Computed values

r2SCAN+rVV10 predicts that an m-HfO2 (111) slab in vacuum (P21/c, 8 cation layers) (unpassivated) (remark: not checked against measurements) has an average bond length of 2-fold coordinated surface O of 1.99 Å, an average net atomic charge (Bader) of surface oxygen with 2 cation neighbors of -1.26 e, an average bond length of 3-fold coordinated surface O of 2.14 Å, an average net atomic charge (Bader) of surface oxygen with 3 cation neighbors of -1.33 e, an average bond length of 4-fold coordinated surface O of 2.20 Å and an average net atomic charge (Bader) of surface oxygen with 4 cation neighbors of -1.34 e.